First-principles data

Compound & Space group & Method & Average Bader volume per Ba atom [Å3] & Average Bader volume per Ca atom [Å3] & Average Bader volume per Mn atom [Å3] & Average Bader volume per N atom [Å3] \\
\hline
Ba$_{2}$CaMnN$_{4}$ & Pbca & r2SCAN & 25.1 & 13.0 & 7.9 & 17.5 \\